First-principles data

Au<sub>2</sub>TlRbSe<sub>2</sub> (space group Amm2, no. 38) by r2SCAN+rVV10 => E<sub>hull</sub> 22 meV atom⁻¹, energy of cohesion 3.23 eV atom⁻¹, ρ<sub>calc</sub> 7.84 g/cm³, formation energy with SOC -0.494 eV atom⁻¹